MACE-MPA-0 (machine-learned potential) predicts that AgZn2Ga (space group R3m) has an elastic constant C44 of 13.96 GPa and a Poisson's ratio (Hill) of 0.404.
SevenNet-0 (machine-learned potential) predicts that Hf4Zr3C2N5 (space group I4mm) has an elastic constant C44 of 90.25 GPa and a Poisson's ratio (Hill) of 0.301.